Relaxed structures from a DFT study of Mg substituting for Al at the coincidence interface of Al-terminated θ-CuAl2(001) with two sheets of graphene

They can include metastable forms and reference structures, such as a clean host or a free molecule. Learned potentials proposed many of the starting structures, and made any amorphous part.

A periodic cell (Al63Cu32Mg), relaxed in r2SCAN+rVV10:
96
Lattice="11.9776 0 0 0 11.9776 0 0 0 9.5793" pbc="T T T"
Al 2.055 0.954 -0.001
Al 5.061 2.031 0.002
Al 3.942 5.018 0
Al 9.935 11.017 -0.001
Cu 3.039 2.973 1.207
Cu 8.975 2.998 1.2
Cu 5.986 5.983 1.196
Cu 11.959 6.032 1.205
Cu 2.991 8.98 1.196
Cu 8.973 8.987 1.196
Cu 0.005 11.969 1.202
Cu 5.997 11.967 1.196
Al 3.962 0.946 2.397
Al 9.915 0.931 2.426
Al 0.966 2.045 2.402
Al 6.95 2.031 2.399
Al 5.055 3.941 2.4
Al 11.03 3.959 2.402
Al 2.058 5.05 2.413
Al 8.031 5.037 2.392
Al 3.957 6.95 2.397
Al 9.93 6.952 2.396
Al 0.95 8.047 2.4
Al 6.939 8.027 2.394
Al 5.035 9.933 2.394
Al 11.014 9.944 2.399
Al 2.043 11.026 2.393
Al 8.023 11.015 2.398
Cu 0.004 0.012 3.592
Cu 3.01 2.995 3.594
Cu 8.998 2.999 3.59
Cu 0.002 6.001 3.592
Cu 5.993 5.988 3.593
Cu 2.996 8.987 3.592
Cu 8.981 8.981 3.591
Cu 5.99 11.974 3.591
Al 2.051 0.957 4.789
Al 8.032 0.955 4.787
Al 5.05 2.039 4.789
Al 11.041 2.058 4.788
Al 6.95 3.946 4.787
Al 0.974 3.966 4.789
Al 3.955 5.037 4.788
Al 9.941 5.045 4.787
Al 2.044 6.948 4.788
Al 8.031 6.944 4.789
Al 5.04 8.032 4.788
Al 11.025 8.04 4.788
Al 0.954 9.944 4.787
Al 6.942 9.935 4.787
Al 3.951 11.026 4.788
Al 9.936 11.026 4.788
Cu 0.006 0.011 5.984
Cu 3.008 2.995 5.986
Cu 8.996 2.999 5.984
Cu 0.003 6.002 5.983
Cu 5.995 5.988 5.983
Cu 2.995 8.988 5.983
Cu 8.98 8.982 5.984
Cu 5.991 11.973 5.984
Al 9.915 0.93 7.147
Al 3.961 0.944 7.178
Al 0.966 2.043 7.175
Al 6.95 2.031 7.174
Al 5.054 3.942 7.176
Al 11.03 3.958 7.173
Al 8.031 5.037 7.184
Al 2.059 5.053 7.166
Al 3.96 6.953 7.178
Al 9.93 6.953 7.179
Al 0.95 8.046 7.176
Al 6.94 8.026 7.183
Al 5.036 9.932 7.182
Al 11.016 9.943 7.176
Al 2.043 11.025 7.184
Al 8.022 11.015 7.178
Cu 3.041 2.973 8.372
Cu 8.977 2.997 8.373
Cu 5.985 5.983 8.381
Cu 11.957 6.032 8.37
Cu 2.992 8.979 8.379
Cu 8.975 8.988 8.38
Cu 0.004 11.968 8.375
Cu 5.994 11.969 8.38
Al 8.023 0.951 9.577
Al 10.876 1.89 9.577
Mg 0.907 3.9 9.578
Al 6.945 3.95 9.577
Al 9.94 5.049 9.575
Al 2.025 6.936 9.577
Al 8.022 6.944 9.577
Al 5.032 8.023 9.577
Al 11.015 8.051 9.576
Al 0.957 9.938 9.577
Al 6.935 9.928 9.577
Al 3.952 11.016 9.577

A periodic cell (Al59C80Cu30Mg), relaxed in r2SCAN+rVV10 with the first 58 atoms held:
170
Lattice="5.9905 5.9905 0 -11.981 5.9905 0 -0.4196 -0.4196 19.7198" pbc="T T T"
C -1.664 1.918 14.944
C -3.055 2.309 14.935
C 0.729 2.502 14.941
C -0.66 2.914 14.92
C -5.859 3.106 14.927
C -7.25 3.51 14.918
C -1.061 4.307 14.917
C -2.451 4.716 14.936
C -7.655 4.902 14.927
C -9.041 5.315 14.938
C -0.06 5.302 14.94
C -5.254 5.507 14.93
C 3.722 5.499 14.941
C 2.335 5.91 14.925
C -2.864 6.102 14.932
C -4.254 6.506 14.918
C -9.45 6.704 14.92
C -10.842 7.105 14.925
C 1.934 7.302 14.92
C -8.452 7.706 14.935
C 0.545 7.71 14.938
C -4.659 7.897 14.932
C -6.044 8.309 14.936
C -2.257 8.504 14.942
C -8.843 9.097 14.944
C -6.454 9.7 14.917
C -7.846 10.1 14.92
C -5.459 10.701 14.94
C -1.261 0.516 14.996
C 1.737 3.51 14.996
C -3.456 3.708 14.985
C -4.858 4.113 14.963
C 1.332 4.911 14.953
C -6.648 5.902 14.963
C -11.84 6.102 14.953
C -0.46 6.701 14.998
C -1.862 7.109 14.981
C -7.053 7.305 14.985
C -3.652 8.898 14.981
C -4.059 10.301 14.998
Cu -1.098 0.675 17.244
Cu 1.895 3.673 17.244
Cu -3.961 3.789 17.232
Cu -6.971 6.799 17.232
Cu -0.973 6.787 17.231
Cu -3.974 9.788 17.231
Al -3.086 1.701 18.49
Al -6.033 2.825 18.484
Al -0.11 2.755 18.494
Al -7.935 4.728 18.484
Al -1.942 4.727 18.487
Al 3.975 4.66 18.494
Al -10.982 5.792 18.486
Al -4.933 5.828 18.483
Al 1.022 5.769 18.486
Al -9.06 7.675 18.49
Al -3.03 7.73 18.478
Al -6.034 8.819 18.487
Al 1.435 2.109 1.113
Al -1.547 3.214 1.103
Al -5.63 5.133 1.088
Al 0.343 5.119 1.112
Al -8.627 6.231 1.098
Al -2.637 6.231 1.101
Al 3.328 6.204 1.112
Al -4.53 8.127 1.1
Al 1.462 8.124 1.097
Al -7.544 9.213 1.102
Al -1.532 9.227 1.104
Al -5.645 11.106 1.11
Cu -0.609 1.171 2.302
Cu -3.585 4.177 2.288
Cu 2.39 4.161 2.302
Cu -6.583 7.177 2.288
Cu -0.586 7.174 2.281
Cu -3.586 10.176 2.28
Al -2.63 2.142 3.483
Al -5.619 3.217 3.472
Al 0.361 3.201 3.496
Al -7.541 5.143 3.472
Al -1.558 5.143 3.478
Al 4.422 5.133 3.495
Al -10.553 6.209 3.48
Al -4.558 6.201 3.471
Al 1.439 6.199 3.48
Al -8.618 8.133 3.484
Al -2.629 8.133 3.466
Al -5.618 9.204 3.475
Cu -0.606 1.175 4.704
Cu -3.591 4.173 4.686
Cu 2.396 4.164 4.704
Cu -6.586 7.17 4.685
Cu -0.6 7.172 4.668
Cu -3.588 10.163 4.667
Al -4.528 2.106 5.818
Al 0.344 5.127 5.84
Al -8.653 6.236 5.819
Al -2.667 6.223 5.84
Al -4.537 8.098 5.836
Al -1.528 9.229 5.826
Al -5.635 11.107 5.84
Al 1.426 2.133 5.873
Al -1.54 3.224 5.86
Al -5.605 5.157 5.881
Al 3.352 6.195 5.875
Al -7.533 9.216 5.86
Cu -3.577 4.152 7.121
Cu -6.608 7.182 7.123
Cu -0.604 7.184 7.098
Cu -3.576 10.161 7.096
Cu -0.6 1.185 7.175
Cu 2.406 4.172 7.173
Al -2.725 2.06 8.089
Al -5.662 3.228 8.07
Al 0.273 3.327 8.094
Al 4.553 5.037 8.094
Al -7.525 5.093 8.067
Al -1.574 5.171 8.134
Al -10.522 6.189 8.125
Al 1.413 6.223 8.127
Al -8.7 8.046 8.093
Al -2.719 8.049 8.069
Al -5.584 9.18 8.138
Mg -4.674 6.083 8.568
C -1.313 0.568 11.622
C 1.082 1.168 11.617
C -0.31 1.572 11.62
C 2.085 2.171 11.618
C -3.11 2.364 11.611
C -4.504 2.768 11.613
C -0.713 2.964 11.617
C -2.106 3.368 11.61
C -7.304 3.563 11.633
C 1.682 3.564 11.622
C 0.29 3.968 11.621
C -4.909 4.16 11.619
C 4.078 4.163 11.615
C -6.302 4.565 11.632
C 2.686 4.567 11.62
C -2.51 4.76 11.605
C -3.904 5.164 11.606
C 5.082 5.166 11.618
C -9.101 5.36 11.617
C -0.114 5.36 11.619
C -10.494 5.765 11.612
C -1.507 5.765 11.612
C -6.707 5.958 11.621
C 2.283 5.959 11.619
C -8.099 6.363 11.614
C 0.889 6.363 11.614
C -4.308 6.559 11.609
C -5.703 6.963 11.609
C 3.285 6.962 11.62
C -1.912 7.159 11.627
C -3.303 7.564 11.627
C -8.503 7.757 11.61
C 0.484 7.756 11.616
C -0.909 8.161 11.627
C -6.107 8.357 11.606
C -7.499 8.761 11.609
C -3.708 8.955 11.628
C -5.102 9.36 11.613
C -2.706 9.958 11.628
C -5.507 10.752 11.618
Cu -1.041 0.731 19.621
Cu 1.95 3.729 19.622
Cu -3.997 3.767 19.606
Cu -6.993 6.764 19.606
Cu -1.004 6.763 19.607
Cu -3.997 9.757 19.607

A periodic cell (Al59C80Cu30Mg), relaxed in r2SCAN+rVV10 with the first 58 atoms held:
170
Lattice="5.9905 5.9905 0 -11.981 5.9905 0 -0.4196 -0.4196 19.7198" pbc="T T T"
C -1.664 1.918 14.944
C -3.055 2.309 14.935
C 0.729 2.502 14.941
C -0.66 2.914 14.92
C -5.859 3.106 14.927
C -7.25 3.51 14.918
C -1.061 4.307 14.917
C -2.451 4.716 14.936
C -7.655 4.902 14.927
C -9.041 5.315 14.938
C -0.06 5.302 14.94
C -5.254 5.507 14.93
C 3.722 5.499 14.941
C 2.335 5.91 14.925
C -2.864 6.102 14.932
C -4.254 6.506 14.918
C -9.45 6.704 14.92
C -10.842 7.105 14.925
C 1.934 7.302 14.92
C -8.452 7.706 14.935
C 0.545 7.71 14.938
C -4.659 7.897 14.932
C -6.044 8.309 14.936
C -2.257 8.504 14.942
C -8.843 9.097 14.944
C -6.454 9.7 14.917
C -7.846 10.1 14.92
C -5.459 10.701 14.94
C -1.261 0.516 14.996
C 1.737 3.51 14.996
C -3.456 3.708 14.985
C -4.858 4.113 14.963
C 1.332 4.911 14.953
C -6.648 5.902 14.963
C -11.84 6.102 14.953
C -0.46 6.701 14.998
C -1.862 7.109 14.981
C -7.053 7.305 14.985
C -3.652 8.898 14.981
C -4.059 10.301 14.998
Cu -1.098 0.675 17.244
Cu 1.895 3.673 17.244
Cu -3.961 3.789 17.232
Cu -6.971 6.799 17.232
Cu -0.973 6.787 17.231
Cu -3.974 9.788 17.231
Al -3.086 1.701 18.49
Al -6.033 2.825 18.484
Al -0.11 2.755 18.494
Al -7.935 4.728 18.484
Al -1.942 4.727 18.487
Al 3.975 4.66 18.494
Al -10.982 5.792 18.486
Al -4.933 5.828 18.483
Al 1.022 5.769 18.486
Al -9.06 7.675 18.49
Al -3.03 7.73 18.478
Al -6.034 8.819 18.487
Al 1.435 2.111 1.113
Al -1.546 3.217 1.102
Al -5.628 5.135 1.09
Al 0.343 5.123 1.113
Al -8.63 6.229 1.097
Al -2.636 6.231 1.102
Al 3.327 6.205 1.109
Al -4.531 8.123 1.097
Al 1.46 8.125 1.1
Al -7.543 9.216 1.099
Al -1.531 9.226 1.105
Al -5.645 11.105 1.108
Cu -0.612 1.171 2.294
Cu -3.586 4.181 2.286
Cu 2.388 4.166 2.304
Cu -6.583 7.174 2.285
Cu -0.588 7.173 2.29
Cu -3.59 10.169 2.278
Al -2.631 2.148 3.482
Al -5.619 3.216 3.475
Al 0.366 3.2 3.496
Al -7.552 5.146 3.471
Al -1.553 5.141 3.478
Al 4.422 5.135 3.492
Al -10.546 6.212 3.476
Al -4.554 6.209 3.469
Al 1.437 6.206 3.484
Al -8.615 8.141 3.482
Al -2.623 8.136 3.467
Al -5.63 9.209 3.469
Cu -0.594 1.18 4.689
Cu -3.591 4.186 4.683
Cu 2.395 4.179 4.706
Cu -6.585 7.178 4.681
Cu -0.591 7.176 4.685
Cu -3.591 10.17 4.663
Al -1.54 3.231 5.842
Al -5.643 5.126 5.839
Al -8.637 6.246 5.833
Al -2.626 6.221 5.842
Al 3.34 6.241 5.844
Al -4.522 8.109 5.811
Al -1.544 9.228 5.828
Al -5.646 11.108 5.839
Al -4.543 2.15 5.852
Al 1.472 2.133 5.872
Al 0.344 5.136 5.863
Al -7.567 9.188 5.894
Cu -0.583 1.18 7.135
Cu -3.601 4.179 7.138
Cu -6.562 7.16 7.115
Cu -0.597 7.181 7.144
Cu -3.597 10.166 7.091
Cu 2.388 4.206 7.153
Al -2.635 2.134 8.12
Al -5.728 3.308 8.077
Al 0.327 3.256 8.115
Al -1.523 5.092 8.105
Al 4.507 5.101 8.076
Al -7.576 5.158 8.123
Al -10.437 6.28 8.088
Al -4.484 6.272 8.077
Al 1.502 6.302 8.098
Al -2.663 8.127 8.093
Al -5.618 9.226 8.082
Mg -8.482 8.248 8.587
C -1.176 0.591 11.629
C -2.569 0.994 11.625
C -0.173 1.594 11.628
C -2.973 2.387 11.616
C -4.367 2.792 11.616
C -0.577 2.986 11.623
C -1.97 3.391 11.617
C -7.166 3.585 11.633
C 1.818 3.587 11.625
C -8.559 3.989 11.629
C 0.425 3.991 11.623
C -4.771 4.184 11.624
C -6.163 4.588 11.633
C 2.822 4.59 11.623
C -2.374 4.783 11.613
C -3.767 5.188 11.62
C -8.964 5.381 11.62
C 0.022 5.383 11.618
C -10.357 5.787 11.62
C -1.371 5.787 11.613
C -6.566 5.98 11.622
C 2.419 5.982 11.621
C -7.96 6.382 11.61
C 1.025 6.386 11.612
C -4.171 6.58 11.624
C -5.563 6.984 11.617
C -10.764 7.18 11.625
C -1.775 7.181 11.624
C -3.168 7.584 11.63
C -8.365 7.778 11.598
C 0.621 7.78 11.615
C -9.761 8.184 11.617
C -0.772 8.184 11.625
C -5.966 8.377 11.608
C -7.36 8.784 11.603
C -3.571 8.976 11.627
C -4.964 9.381 11.615
C -7.766 10.177 11.618
C -5.369 10.774 11.621
C -6.762 11.18 11.624
Cu -1.042 0.731 19.619
Cu 1.95 3.729 19.622
Cu -3.997 3.767 19.607
Cu -6.996 6.763 19.605
Cu -1.005 6.763 19.61
Cu -3.997 9.755 19.606

A periodic cell (Al59C80Cu30Mg), relaxed in r2SCAN+rVV10 with the first 58 atoms held:
170
Lattice="5.9905 5.9905 0 -11.981 5.9905 0 -0.4196 -0.4196 19.7198" pbc="T T T"
C -1.664 1.918 14.944
C -3.055 2.309 14.935
C 0.729 2.502 14.941
C -0.66 2.914 14.92
C -5.859 3.106 14.927
C -7.25 3.51 14.918
C -1.061 4.307 14.917
C -2.451 4.716 14.936
C -7.655 4.902 14.927
C -9.041 5.315 14.938
C -0.06 5.302 14.94
C -5.254 5.507 14.93
C 3.722 5.499 14.941
C 2.335 5.91 14.925
C -2.864 6.102 14.932
C -4.254 6.506 14.918
C -9.45 6.704 14.92
C -10.842 7.105 14.925
C 1.934 7.302 14.92
C -8.452 7.706 14.935
C 0.545 7.71 14.938
C -4.659 7.897 14.932
C -6.044 8.309 14.936
C -2.257 8.504 14.942
C -8.843 9.097 14.944
C -6.454 9.7 14.917
C -7.846 10.1 14.92
C -5.459 10.701 14.94
C -1.261 0.516 14.996
C 1.737 3.51 14.996
C -3.456 3.708 14.985
C -4.858 4.113 14.963
C 1.332 4.911 14.953
C -6.648 5.902 14.963
C -11.84 6.102 14.953
C -0.46 6.701 14.998
C -1.862 7.109 14.981
C -7.053 7.305 14.985
C -3.652 8.898 14.981
C -4.059 10.301 14.998
Cu -1.098 0.675 17.244
Cu 1.895 3.673 17.244
Cu -3.961 3.789 17.232
Cu -6.971 6.799 17.232
Cu -0.973 6.787 17.231
Cu -3.974 9.788 17.231
Al -3.086 1.701 18.49
Al -6.033 2.825 18.484
Al -0.11 2.755 18.494
Al -7.935 4.728 18.484
Al -1.942 4.727 18.487
Al 3.975 4.66 18.494
Al -10.982 5.792 18.486
Al -4.933 5.828 18.483
Al 1.022 5.769 18.486
Al -9.06 7.675 18.49
Al -3.03 7.73 18.478
Al -6.034 8.819 18.487
Al 1.439 2.104 1.109
Al -1.545 3.215 1.096
Al -5.63 5.134 1.089
Al 0.342 5.12 1.105
Al -8.627 6.226 1.105
Al -2.637 6.229 1.101
Al 3.331 6.204 1.113
Al -4.532 8.127 1.105
Al 1.461 8.122 1.098
Al -7.54 9.21 1.099
Al -1.534 9.227 1.109
Al -5.641 11.104 1.11
Cu -0.607 1.169 2.295
Cu -3.586 4.179 2.281
Cu 2.389 4.16 2.291
Cu -6.582 7.173 2.292
Cu -0.591 7.172 2.284
Cu -3.587 10.17 2.298
Al -2.628 2.138 3.472
Al -5.617 3.212 3.473
Al 0.366 3.195 3.489
Al -7.55 5.144 3.484
Al -1.552 5.136 3.471
Al 4.429 5.127 3.491
Al -10.551 6.201 3.488
Al -4.55 6.208 3.47
Al 1.439 6.201 3.469
Al -8.615 8.131 3.482
Al -2.629 8.134 3.475
Al -5.614 9.197 3.486
Cu -0.596 1.168 4.693
Cu -3.581 4.172 4.672
Cu 2.4 4.17 4.684
Cu -6.577 7.167 4.692
Cu -0.594 7.165 4.673
Cu -3.586 10.16 4.7
Al -4.524 2.113 5.823
Al -1.534 3.219 5.839
Al -5.633 5.107 5.818
Al 0.349 5.116 5.834
Al -2.659 6.237 5.823
Al -7.514 9.212 5.849
Al -1.526 9.213 5.826
Al 1.454 2.123 5.856
Al -8.632 6.227 5.856
Al 3.365 6.197 5.875
Al -4.576 8.16 5.907
Al -5.632 11.094 5.867
Cu -3.579 4.166 7.114
Cu 2.396 4.176 7.132
Cu -6.591 7.148 7.131
Cu -0.594 7.162 7.116
Cu -3.565 10.177 7.143
Cu -0.595 1.172 7.15
Al -2.683 2.092 8.092
Al -5.636 3.225 8.092
Al 0.331 3.248 8.111
Al 4.544 5.006 8.089
Al -7.472 5.072 8.09
Al -1.514 5.094 8.091
Al -4.504 6.212 8.073
Al 1.469 6.247 8.096
Al -10.476 6.262 8.111
Al -8.632 8.118 8.124
Al -2.65 8.077 8.069
Mg -5.474 9.053 8.623
C -1.181 0.521 11.629
C -2.573 0.924 11.624
C -0.178 1.524 11.625
C -2.977 2.317 11.614
C -4.371 2.722 11.614
C -0.581 2.916 11.62
C -1.974 3.321 11.614
C -7.17 3.515 11.628
C 1.815 3.516 11.629
C -8.561 3.92 11.618
C 0.422 3.92 11.623
C -4.775 4.114 11.623
C -6.167 4.518 11.631
C 2.818 4.519 11.628
C -2.378 4.713 11.611
C -3.771 5.117 11.617
C -8.967 5.313 11.612
C 0.018 5.312 11.617
C -10.361 5.719 11.612
C -1.374 5.716 11.611
C -6.571 5.91 11.622
C 2.415 5.911 11.621
C -7.965 6.315 11.614
C 1.022 6.316 11.612
C -4.174 6.509 11.619
C -5.568 6.912 11.611
C -10.766 7.112 11.624
C -1.779 7.11 11.62
C -3.17 7.513 11.622
C -8.371 7.709 11.617
C 0.617 7.709 11.613
C -9.763 8.114 11.628
C -0.776 8.114 11.621
C -5.975 8.306 11.594
C -7.369 8.713 11.614
C -3.572 8.906 11.611
C -4.968 9.312 11.588
C -7.771 10.106 11.627
C -5.375 10.708 11.611
C -6.768 11.11 11.627
Cu -1.041 0.731 19.617
Cu 1.951 3.729 19.619
Cu -3.998 3.766 19.604
Cu -6.994 6.762 19.608
Cu -1.005 6.764 19.609
Cu -3.997 9.755 19.614

A periodic cell (Al59C80Cu30Mg), relaxed in r2SCAN+rVV10 with the first 58 atoms held:
170
Lattice="5.9905 5.9905 0 -11.981 5.9905 0 -0.4196 -0.4196 19.7198" pbc="T T T"
C -1.664 1.918 14.944
C -3.055 2.309 14.935
C 0.729 2.502 14.941
C -0.66 2.914 14.92
C -5.859 3.106 14.927
C -7.25 3.51 14.918
C -1.061 4.307 14.917
C -2.451 4.716 14.936
C -7.655 4.902 14.927
C -9.041 5.315 14.938
C -0.06 5.302 14.94
C -5.254 5.507 14.93
C 3.722 5.499 14.941
C 2.335 5.91 14.925
C -2.864 6.102 14.932
C -4.254 6.506 14.918
C -9.45 6.704 14.92
C -10.842 7.105 14.925
C 1.934 7.302 14.92
C -8.452 7.706 14.935
C 0.545 7.71 14.938
C -4.659 7.897 14.932
C -6.044 8.309 14.936
C -2.257 8.504 14.942
C -8.843 9.097 14.944
C -6.454 9.7 14.917
C -7.846 10.1 14.92
C -5.459 10.701 14.94
C -1.261 0.516 14.996
C 1.737 3.51 14.996
C -3.456 3.708 14.985
C -4.858 4.113 14.963
C 1.332 4.911 14.953
C -6.648 5.902 14.963
C -11.84 6.102 14.953
C -0.46 6.701 14.998
C -1.862 7.109 14.981
C -7.053 7.305 14.985
C -3.652 8.898 14.981
C -4.059 10.301 14.998
Cu -1.098 0.675 17.244
Cu 1.895 3.673 17.244
Cu -3.961 3.789 17.232
Cu -6.971 6.799 17.232
Cu -0.973 6.787 17.231
Cu -3.974 9.788 17.231
Al -3.086 1.701 18.49
Al -6.033 2.825 18.484
Al -0.11 2.755 18.494
Al -7.935 4.728 18.484
Al -1.942 4.727 18.487
Al 3.975 4.66 18.494
Al -10.982 5.792 18.486
Al -4.933 5.828 18.483
Al 1.022 5.769 18.486
Al -9.06 7.675 18.49
Al -3.03 7.73 18.478
Al -6.034 8.819 18.487
Al 1.434 2.11 1.116
Al -1.544 3.213 1.099
Al -5.631 5.134 1.084
Al 0.344 5.119 1.108
Al -8.628 6.228 1.1
Al -2.635 6.23 1.1
Al 3.331 6.203 1.116
Al -4.529 8.125 1.1
Al 1.463 8.119 1.097
Al -7.544 9.214 1.102
Al -1.532 9.227 1.102
Al -5.644 11.105 1.111
Cu -0.608 1.167 2.306
Cu -3.586 4.177 2.276
Cu 2.39 4.162 2.307
Cu -6.584 7.174 2.282
Cu -0.588 7.173 2.28
Cu -3.588 10.173 2.286
Al -2.625 2.143 3.483
Al -5.616 3.209 3.468
Al 0.37 3.192 3.503
Al -7.546 5.141 3.473
Al -1.548 5.132 3.473
Al 4.42 5.135 3.5
Al -10.548 6.207 3.484
Al -4.551 6.207 3.458
Al 1.435 6.197 3.485
Al -8.623 8.128 3.483
Al -2.624 8.134 3.461
Al -5.619 9.203 3.477
Cu -0.595 1.168 4.71
Cu -3.582 4.174 4.665
Cu 2.399 4.167 4.712
Cu -6.583 7.163 4.674
Cu -0.595 7.165 4.669
Cu -3.581 10.162 4.678
Al -4.531 2.12 5.826
Al -5.635 5.112 5.817
Al -8.651 6.238 5.837
Al -2.63 6.206 5.842
Al -4.529 8.107 5.823
Al -7.518 9.207 5.835
Al -1.528 9.214 5.827
Al -5.629 11.094 5.838
Al 1.405 2.169 5.923
Al -1.521 3.222 5.862
Al 0.351 5.106 5.865
Al 3.345 6.218 5.878
Cu -3.59 4.178 7.101
Cu -6.586 7.153 7.121
Cu -0.602 7.172 7.109
Cu -3.57 10.161 7.125
Cu -0.615 1.153 7.159
Cu 2.425 4.193 7.16
Al -2.684 2.124 8.114
Al -5.606 3.2 8.116
Al 4.537 5.032 8.092
Al -7.456 5.051 8.069
Al -1.505 5.083 8.108
Al -10.494 6.22 8.094
Al -4.515 6.234 8.079
Al 1.458 6.261 8.118
Al -8.642 8.081 8.089
Al -2.68 8.073 8.071
Al -5.606 9.184 8.117
Mg 0.455 3.124 8.575
C -1.32 0.551 11.625
C 1.077 1.151 11.621
C -0.316 1.554 11.623
C 2.081 2.154 11.621
C -3.117 2.349 11.619
C -4.51 2.755 11.618
C -0.722 2.948 11.617
C -2.115 3.353 11.618
C -7.309 3.548 11.631
C 1.678 3.548 11.618
C 0.283 3.953 11.615
C -4.914 4.147 11.627
C 4.073 4.146 11.617
C -6.306 4.551 11.633
C 2.682 4.552 11.619
C -2.518 4.746 11.618
C 5.076 5.15 11.62
C -3.91 5.151 11.623
C -9.105 5.344 11.615
C -0.122 5.347 11.62
C -10.499 5.748 11.613
C -1.514 5.75 11.619
C -6.71 5.943 11.624
C 2.277 5.943 11.619
C -8.102 6.347 11.615
C 0.882 6.349 11.615
C -4.314 6.543 11.625
C -5.707 6.947 11.62
C 3.279 6.946 11.624
C -1.919 7.143 11.627
C -3.311 7.547 11.631
C -8.507 7.74 11.614
C 0.477 7.742 11.618
C -0.915 8.146 11.625
C -6.111 8.339 11.612
C -7.504 8.744 11.612
C -3.714 8.939 11.625
C -5.108 9.344 11.613
C -2.711 9.942 11.624
C -5.512 10.736 11.618
Cu -1.04 0.731 19.623
Cu 1.951 3.729 19.625
Cu -3.998 3.766 19.602
Cu -6.995 6.764 19.604
Cu -1.005 6.763 19.606
Cu -3.998 9.755 19.609

A periodic cell (Al59C80Cu30Mg), relaxed in r2SCAN+rVV10 with the first 58 atoms held:
170
Lattice="5.9905 5.9905 0 -11.981 5.9905 0 -0.4196 -0.4196 19.7198" pbc="T T T"
C -1.664 1.918 14.944
C -3.055 2.309 14.935
C 0.729 2.502 14.941
C -0.66 2.914 14.92
C -5.859 3.106 14.927
C -7.25 3.51 14.918
C -1.061 4.307 14.917
C -2.451 4.716 14.936
C -7.655 4.902 14.927
C -9.041 5.315 14.938
C -0.06 5.302 14.94
C -5.254 5.507 14.93
C 3.722 5.499 14.941
C 2.335 5.91 14.925
C -2.864 6.102 14.932
C -4.254 6.506 14.918
C -9.45 6.704 14.92
C -10.842 7.105 14.925
C 1.934 7.302 14.92
C -8.452 7.706 14.935
C 0.545 7.71 14.938
C -4.659 7.897 14.932
C -6.044 8.309 14.936
C -2.257 8.504 14.942
C -8.843 9.097 14.944
C -6.454 9.7 14.917
C -7.846 10.1 14.92
C -5.459 10.701 14.94
C -1.261 0.516 14.996
C 1.737 3.51 14.996
C -3.456 3.708 14.985
C -4.858 4.113 14.963
C 1.332 4.911 14.953
C -6.648 5.902 14.963
C -11.84 6.102 14.953
C -0.46 6.701 14.998
C -1.862 7.109 14.981
C -7.053 7.305 14.985
C -3.652 8.898 14.981
C -4.059 10.301 14.998
Cu -1.098 0.675 17.244
Cu 1.895 3.673 17.244
Cu -3.961 3.789 17.232
Cu -6.971 6.799 17.232
Cu -0.973 6.787 17.231
Cu -3.974 9.788 17.231
Al -3.086 1.701 18.49
Al -6.033 2.825 18.484
Al -0.11 2.755 18.494
Al -7.935 4.728 18.484
Al -1.942 4.727 18.487
Al 3.975 4.66 18.494
Al -10.982 5.792 18.486
Al -4.933 5.828 18.483
Al 1.022 5.769 18.486
Al -9.06 7.675 18.49
Al -3.03 7.73 18.478
Al -6.034 8.819 18.487
Al 1.433 2.112 1.113
Al -1.548 3.214 1.104
Al -5.629 5.132 1.088
Al 0.34 5.121 1.111
Al -8.632 6.23 1.098
Al -2.638 6.228 1.101
Al 3.328 6.207 1.111
Al -4.529 8.126 1.096
Al 1.457 8.122 1.102
Al -7.545 9.215 1.098
Al -1.534 9.224 1.109
Al -5.646 11.104 1.108
Cu -0.611 1.171 2.304
Cu -3.587 4.176 2.287
Cu 2.387 4.166 2.295
Cu -6.581 7.175 2.273
Cu -0.593 7.172 2.291
Cu -3.589 10.17 2.29
Al -2.634 2.141 3.485
Al -5.624 3.211 3.477
Al 0.363 3.198 3.496
Al -7.554 5.146 3.472
Al -1.558 5.137 3.48
Al 4.421 5.134 3.493
Al -10.559 6.199 3.484
Al -4.552 6.204 3.464
Al 1.428 6.202 3.485
Al -8.628 8.128 3.474
Al -2.628 8.136 3.472
Al -5.628 9.211 3.467
Cu -0.606 1.173 4.707
Cu -3.594 4.168 4.683
Cu 2.388 4.167 4.689
Cu -6.592 7.172 4.657
Cu -0.608 7.173 4.689
Cu -3.596 10.162 4.686
Al -5.652 5.125 5.817
Al 0.341 5.123 5.846
Al -8.66 6.224 5.836
Al -2.647 6.201 5.843
Al 3.322 6.224 5.845
Al -4.534 8.098 5.809
Al -7.528 9.225 5.834
Al -4.564 2.131 5.854
Al 1.443 2.104 5.87
Al -1.553 3.226 5.863
Al -1.544 9.22 5.85
Al -5.608 11.147 5.899
Cu -3.6 4.17 7.138
Cu 2.401 4.164 7.133
Cu -6.592 7.179 7.083
Cu -0.608 7.184 7.15
Cu -3.577 10.139 7.122
Cu -0.628 1.19 7.156
Al -2.73 2.072 8.096
Al -5.718 3.324 8.078
Al 0.325 3.251 8.117
Al -1.513 5.099 8.105
Al 4.474 5.059 8.075
Al -7.567 5.178 8.127
Al -4.581 6.207 8.106
Al 1.439 6.207 8.126
Al -8.693 8.035 8.087
Al -2.73 8.035 8.069
Al -5.643 9.191 8.083
Mg -10.655 6.073 8.592
C -1.218 0.515 11.624
C -0.216 1.519 11.618
C -3.014 2.311 11.614
C -4.407 2.716 11.615
C -0.619 2.912 11.619
C -2.011 3.315 11.614
C -7.206 3.509 11.629
C 1.779 3.51 11.63
C 0.385 3.914 11.623
C -4.811 4.109 11.626
C -6.204 4.512 11.634
C 2.782 4.513 11.629
C -2.416 4.708 11.612
C -3.808 5.112 11.621
C -9.001 5.305 11.607
C -0.018 5.307 11.619
C -10.397 5.711 11.592
C -1.411 5.711 11.613
C -6.607 5.905 11.631
C 2.378 5.905 11.623
C -7.999 6.31 11.621
C 0.985 6.31 11.613
C -4.212 6.505 11.626
C -5.604 6.908 11.625
C 3.381 6.909 11.623
C -10.803 7.108 11.609
C -1.816 7.104 11.622
C -3.208 7.508 11.628
C -8.405 7.704 11.625
C 0.58 7.703 11.615
C -9.798 8.11 11.626
C -0.812 8.107 11.623
C -6.01 8.301 11.617
C -7.402 8.706 11.623
C -3.612 8.9 11.62
C -5.006 9.304 11.611
C -2.608 9.903 11.619
C -7.807 10.099 11.626
C -5.412 10.696 11.608
C -6.805 11.102 11.622
Cu -1.041 0.732 19.622
Cu 1.95 3.73 19.619
Cu -3.998 3.766 19.607
Cu -6.995 6.764 19.601
Cu -1.005 6.762 19.611
Cu -3.997 9.757 19.609
